First-principles data

Q: What does ωB97M-V//ωB97X-D3(BJ) give for gaseous BMe2(NC4H8) (name: dimethyl(pyrrolidino)borane)?
A: The N 2p contribution to the orbital from which the electron is removed in vertical ionisation is 62 %, the H 1s contribution to the orbital from which the electron is removed in vertical ionisation is 19 %, the B 2p contribution to the orbital from which the electron is removed in vertical ionisation is 9 %, the C 2p contribution to the orbital from which the electron is removed in vertical ionisation is 8 % and the r.m.s. radius of the orbital that loses an electron on vertical ionisation is 1.6 Å.